Simulation summary

* W2MnCr3 (space group Amm2, orthorhombic): optB88-vdW (remark: doubtful: it includes the strain energy of another functional's geometry) enthalpy of formation 0.09 eV atom⁻¹
* ordered In0.75Ga0.25As0.75Sb0.25 (space group Pm, monoclinic): PET-MAD-S 1.6 (machine-learned potential) enthalpy of formation -0.32 eV atom⁻¹
* HfZr2TaN4 (space group P2/m): PET-OMat-S (machine-learned potential) enthalpy of formation -1.60 eV atom⁻¹
* Mg2NbRh4In (space group P4/mmm): r²SCAN enthalpy of formation -0.63 eV atom⁻¹
* Hf2TiSe5S (space group Cm, monoclinic): rev-vdW-DF2 (remark: doubtful: it includes the strain energy of another functional's geometry) enthalpy of formation -1.39 eV atom⁻¹
* GaSe (space group Pnnm, orthorhombic): r2SCAN+D4 enthalpy of formation -0.58 eV atom⁻¹; vs experiment: GaSe (phase not stated): formation enthalpy -35 kcal/mol (298 K, combustion calorimetry)
* ScHfRhZn (space group P4mm): PET-OMAD-S (machine-learned potential) enthalpy of formation -0.62 eV atom⁻¹
* Sr3CaBi6 (space group C2): r²SCAN enthalpy of formation -0.80 eV atom⁻¹
* Mo3SSe5 (space group P3m1, trigonal): LDA enthalpy of formation -0.55 eV atom⁻¹
* TaSi3C4 (space group R3m, rhombohedral): rev-vdW-DF2 (remark: doubtful: it includes the strain energy of another functional's geometry) enthalpy of formation -0.08 eV atom⁻¹
* LiScNiSi (space group F-43m): WC enthalpy of formation -0.68 eV atom⁻¹
* Nb2CN (space group Pmmn): PET-MAD-S 1.6 (machine-learned potential) enthalpy of formation -0.94 eV atom⁻¹
* PdNi5 (space group P-6m2): PET-OMat-S (machine-learned potential) enthalpy of formation 0.08 eV atom⁻¹
* Ta3AsP2 (space group Fdd2): r2SCAN+SOC enthalpy of formation -0.88 eV atom⁻¹
* SnPb3S8 (space group P422, tetragonal): GGA-PBEsol enthalpy of formation -0.33 eV atom⁻¹
* Mg2ScGe (space group P4/mmm): r²SCAN enthalpy of formation -0.39 eV atom⁻¹
* Sc2MgO4 (space group R3m): GGA-PBEsol enthalpy of formation -3.27 eV atom⁻¹
* ordered Sc0.5In0.25Ga0.25N (space group R3m, rhombohedral): rev-vdW-DF2 enthalpy of formation -1.06 eV atom⁻¹
* HfTaSe2Te2 (space group P2/m, monoclinic): LAK (remark: doubtful: it includes the strain energy of another functional's geometry) enthalpy of formation -0.82 eV atom⁻¹
* Ba2LaSbO6 (space group R-3, rhombohedral): GAM enthalpy of formation -2.37 eV atom⁻¹
* MoNi2Al (space group P63/mmc): OFR2 enthalpy of formation -0.20 eV atom⁻¹
* ordered Cd0.5Zn0.5S0.75Te0.25 (space group P3m1, trigonal): r2SCAN+SOC (remark: doubtful: it includes the strain energy of another functional's geometry) enthalpy of formation -0.72 eV atom⁻¹
* YZr5Al4 (space group P4/mmm, tetragonal): HSE06 enthalpy of formation -0.34 eV atom⁻¹
* CaMgZn2Al2 (space group P-3m1, trigonal): WC enthalpy of formation -0.19 eV atom⁻¹
* quaternary Heusler MnCoNiSn: r²SCAN enthalpy of formation -0.23 eV atom⁻¹
* ScPtAu (space group I4mm, tetragonal): HSE06 (remark: doubtful: it includes the strain energy of another functional's geometry) enthalpy of formation -1.02 eV atom⁻¹
* Ca3At2I4 (space group P-1, triclinic): PET-MAD-S 1.6+D3(BJ) (machine-learned potential) enthalpy of formation -1.95 eV atom⁻¹
* AgBiF4 (space group I41/amd, tetragonal): LDA (remark: doubtful: it includes the strain energy of another functional's geometry) enthalpy of formation -2.05 eV atom⁻¹
* CsSiSe3 (space group P-1, triclinic): r2SCAN+D3(BJ) (remark: doubtful: it includes the strain energy of another functional's geometry) enthalpy of formation -0.85 eV atom⁻¹
* TiAu2Cd (space group Fm-3m, cubic): r²SCAN enthalpy of formation -0.34 eV atom⁻¹
* Al2Se5 (space group I4/m, tetragonal): PET-OMAD-S (machine-learned potential) enthalpy of formation -0.56 eV atom⁻¹
* NaCdIrH6 (space group F-43m, cubic): LDA (remark: doubtful: it includes the strain energy of another functional's geometry) enthalpy of formation -0.32 eV atom⁻¹